{"formula": "adsorbate-free InN(10-10)", "case": "reaction N2H4(g) → NH2* + NH2* (dissociative adsorption; NH2 goes to the N atom and NH2 to the In atom) at two bonded surface atoms (bare In and bare N), 1.61 nm² cell", "xc": "rev-vdW-DF2//r2SCAN+rVV10", "remark": "r2SCAN+rVV10 missed its lab check on barriers; a higher saddle may lie on the way", "surface reaction barrier from the adsorbed reactant, E_act [eV]": 3.18, "ETS − E(separated reactants) [eV]": 1.44, "ΔE‡_rev [eV]": 3.42}
{"formula": "2×1-reconstructed (100) face of silicon with one hydrogen atom chemisorbed on every dimer atom", "case": "band of the bend of SiH bonded to three Si (6 modes per cell) at the reacting site after the step Si-H* + Hf(OMe)4 → Si-Hf(OMe)3* + MeOH, 1.2 nm² cell", "xc": "rev-vdW-DF2", "remark": "not checked against measurements; the product may have lower forms", "surface-normal component of the infrared intensity per cell [km/mol]": 1.3}